Computed values

Within r2SCAN+rVV10, tetragonal Zr2Nb2CN3 (space group P4mm, No. 99) is found to have a density of states N(E) averaged over approximately E_F ± 0.2 eV of 0.333 states/eV per atom.
orthorhombic Zr2Fe (space group Cmcm, No. 63) was studied in HSE12s (remark: doubtful: it relaxed to a cell whose proportions differ from the given one's by over 8%), where its magnetic moment per atom equals 0.91 Bohr magnetons per atom.
orthorhombic CdGeAsP (space group I212121, No. 24) was studied in DFT-HSE06, where its volume equals 23.9 Å³/atom.
rhombohedral Hf2CAs (space group R3m, No. 160) was studied in rVV10, where its volume equals 16.3 Å³/atom.